Calculated properties

When W on the Si site (WSi) in 4H-SiC in P6_3mc (minimum-energy configuration at every charge state) is calculated with HSE (remark: not checked against measurements), the minimum principal component of the elastic dipole tensor, charge state +1, Fermi level at the valence band maximum (positive for expansion) is 2.8 eV, the second-largest principal value of the elastic dipole tensor P_ij at q = +1 with the Fermi level at the valence band edge (positive sign for expansion) is 10.9 eV and the largest principal value of the elastic dipole tensor in charge state +1 with the Fermi level at the VBM (positive for lattice expansion) is 14.1 eV.

We ran DD-r²SCAN on the H–Al complex (H_i–Al_Y) in cubic Y2O3 in Ia-3 (minimum-energy configuration at every charge state) (remark: not checked against measurements) and found that its minimum principal component of the elastic dipole tensor, charge state +1, Fermi level at the valence band maximum (positive for expansion) is -11.7 eV, its second-largest principal value of the elastic dipole tensor P_ij at q = +1 with the Fermi level at the valence band edge (positive sign for expansion) is -9.8 eV and its largest principal value of the elastic dipole tensor in charge state +1 with the Fermi level at the VBM (positive for lattice expansion) is -1.8 eV.

We ran DD-r²SCAN on the vacancy–B complex (VSi–BSi) in diamond cubic Si in Fd-3m (minimum-energy configuration at every charge state) and found that its lowest eigenvalue of the elastic dipole tensor in charge state 0 (positive for lattice expansion) is -25.0 eV, its intermediate principal elastic dipole component, charge 0 (sign convention: positive = expansive) is -9.8 eV and its maximum eigenvalue of the elastic dipole tensor P_ij for q = 0 (positive = expansive) is -5.2 eV.

When F on O's site next to O on N's site in Si2N2O in Cmc21 (in its lowest form at each charge) is calculated with DD-r²SCAN (remark: not checked against measurements), the minimum principal component of the elastic dipole tensor, charge state -2, Fermi level at the valence band maximum (positive for expansion) is -13.5 eV, the second-largest principal value of the elastic dipole tensor P_ij at q = -2 with the Fermi level at the valence band edge (positive sign for expansion) is 11.9 eV and the largest principal value of the elastic dipole tensor in charge state -2 with the Fermi level at the VBM (positive for lattice expansion) is 21.5 eV.

When Co on the Hf site (CoHf) in ZrHfO4 in Pc (atomically ordered alloy, global-minimum geometry for each charge state q) is calculated with DD-r²SCAN (remark: the supercell may bias an open shell's anisotropy; not checked against measurements), the minimum principal component of the elastic dipole tensor, charge state -2, Fermi level at the valence band maximum (positive for expansion) is -0.8 eV, the second-largest principal value of the elastic dipole tensor P_ij at q = -2 with the Fermi level at the valence band edge (positive sign for expansion) is 5.7 eV and the largest principal value of the elastic dipole tensor in charge state -2 with the Fermi level at the VBM (positive for lattice expansion) is 6.9 eV.

We ran HSE on the Mg–B complex (MgAl–BAl) in wurtzite AlN (minimum-energy configuration at every charge state) (remark: not checked against measurements) and found that its lowest eigenvalue of the elastic dipole tensor in charge state 0 (positive for lattice expansion) is -2.9 eV, its intermediate principal elastic dipole component, charge 0 (sign convention: positive = expansive) is -2.5 eV and its maximum eigenvalue of the elastic dipole tensor P_ij for q = 0 (positive = expansive) is 7.8 eV.

When Sb on the Ga site (SbGa) in hexagonal GaN (minimum-energy configuration at every charge state) is calculated with DD-r²SCAN (remark: not checked against measurements), the lowest eigenvalue of the elastic dipole tensor in charge state 0 (positive for lattice expansion) is 11.6 eV, the intermediate principal elastic dipole component, charge 0 (sign convention: positive = expansive) is 11.6 eV and the maximum eigenvalue of the elastic dipole tensor P_ij for q = 0 (positive = expansive) is 21.0 eV.

When Cu on B's site in BN in F-43m (in its lowest form at each charge) is calculated with HSE (remark: not checked against measurements), the minimum principal component of the elastic dipole tensor, charge state -1, Fermi level at the valence band maximum (positive for expansion) is 18.8 eV, the second-largest principal value of the elastic dipole tensor P_ij at q = -1 with the Fermi level at the valence band edge (positive sign for expansion) is 26.3 eV and the largest principal value of the elastic dipole tensor in charge state -1 with the Fermi level at the VBM (positive for lattice expansion) is 26.3 eV.

When Pd on the Co site (PdCo) in B20 CoSi in P2_13 is calculated with r²SCAN (remark: not checked against measurements), the algebraically smallest eigenvalue of P_ij, the elastic dipole tensor (positive if the crystal expands) is 8.8 eV, the median of the three elastic dipole tensor eigenvalues (positive when the crystal tends to expand) is 8.8 eV and the largest eigenvalue of the defect force-dipole tensor (positive when the defect expands the lattice) is 11.5 eV.

We ran r²SCAN on vanadium on the Si site in α-quartz SiO2 (minimum-energy configuration at every charge state) (remark: not checked against measurements) and found that its minimum principal component of the elastic dipole tensor, charge state +1, Fermi level at the valence band maximum (positive for expansion) is -0.1 eV, its second-largest principal value of the elastic dipole tensor P_ij at q = +1 with the Fermi level at the valence band edge (positive sign for expansion) is 1.5 eV and its largest principal value of the elastic dipole tensor in charge state +1 with the Fermi level at the VBM (positive for lattice expansion) is 1.9 eV.

We ran DD-r²SCAN on the vacancy–Ge complex (VO–GeGa) in β-Ga2O3 in C2/m (minimum-energy configuration at every charge state) (remark: not checked against measurements) and found that its minimum principal component of the elastic dipole tensor, charge state +1, Fermi level at the valence band maximum (positive for expansion) is -12.0 eV, its second-largest principal value of the elastic dipole tensor P_ij at q = +1 with the Fermi level at the valence band edge (positive sign for expansion) is -3.4 eV and its largest principal value of the elastic dipole tensor in charge state +1 with the Fermi level at the VBM (positive for lattice expansion) is 1.5 eV.

We ran HSE on interstitial Pd in C in Fd-3m (in the lowest form on its migration path) (remark: the same calculation in r2SCAN missed its lab check) and found that its lowest eigenvalue of the elastic dipole tensor in charge state 0 (positive for lattice expansion) is 42.6 eV, its intermediate principal elastic dipole component, charge 0 (sign convention: positive = expansive) is 57.0 eV and its maximum eigenvalue of the elastic dipole tensor P_ij for q = 0 (positive = expansive) is 100.8 eV.